Simulation summary

When O2ClF (Cc) is calculated with HSE06+D3 (remark: doubtful), the directionally averaged hole effective mass (harmonic mean) is 4.066 m0. When FeMnB8 (P2/m) is calculated with PET-OMat-S (machine-learned potential), the bulk modulus B is 257 GPa. We ran MN15-L on HfAc2N2S2 (I4/mmm) (+1.5% strain applied along the [001] axis) (remark: doubtful) and found that its directionally averaged hole effective mass (harmonic mean) is 0.381 m0. We ran PBEsol on Be2Mg3Se2Te3 (R3m) (+2% biaxial strain in the (0001) plane, other dimensions held) and found that its CBM effective mass is 0.21 m0. We ran LDA on Cd4PbSe5 (I-4) and found that its average volume per atom is 29.6 A^3/atom. We ran GFN1-xTB (tight binding) on Al3InPAs3 (Pmm2) (-0.8% strain applied along the [001] axis) and found that its total energy per atom referenced to zero strain is 0.164 meV/atom and its longitudinal stress in uniaxial tension (+) or compression (−) is -0.278 GPa. When Mg3Y2Si2 (C2/m) is calculated with PET-OMat-S (machine-learned potential), the VRH shear modulus G is 41.45 GPa, the isotropic Young's modulus in the Voigt–Reuss–Hill (VRH) scheme is 100.7 GPa, the polycrystalline Poisson's ratio ν (Hill average) is 0.215, the longitudinal wave velocity of the polycrystalline aggregate is 5.873 km/s, the transverse acoustic velocity v_T in polycrystalline form is 3.539 km/s and the θ_D from elastic constants is 415.8 K. We ran TM on CdPd2MgSr (I-4m2) and found that its mean density of states in a window of roughly ±0.2 eV centred on E_F is 0.388 states/eV per atom. We ran r2SCAN on ZnPt3Sc4 (P4/mmm) (under biaxial strain of +0.8% in the (001) plane) and found that its strain perpendicular to the (001) plane is -0.781 %. We ran r2SCAN on Sc2Se2Te (Immm) (under biaxial strain of +1% in the (001) plane) and found that its average volume per atom is 27.4 A^3/atom. When W3TaS4Se4 (Imm2) (under biaxial strain of -2.4% in the (010) plane) is calculated with r2SCAN+D3(BJ)+SOC, the mean density of states in a window of roughly ±0.4 eV centred on E_F is 0.284 states/eV per atom. We ran r2SCAN on Pb4SSe2Te (F222) and found that its average volume per atom is 30.3 A^3/atom. We ran HSE06+D3 on HI3 (P21/m) (pressure: 6 GPa) and found that its calculated smallest valence-to-conduction band gap at the same k-point is 0.850 eV. We ran r2SCAN on AgPdTi2 (Fm-3m) and found that its mass density is 7.724 g/cm^3, its average nearest-neighbor distance ⟨d_NN⟩ is 2.787 angstrom, its cell length a is 6.436 angstrom and its ⟨d_NN⟩ (Ti site, 8-fold coordination) is 2.787 angstrom. We ran HSE06 on InPd5 (Cmmm) (under +3.6% shear between [010] and [100]) and found that its calculated band gap is 0.00 eV. When ZnHg5Se5Te (P3) (under biaxial strain of +3% in the (0001) plane) is calculated with r2SCAN50, the calculated smallest valence-to-conduction band gap at the same k-point is 2.380 eV.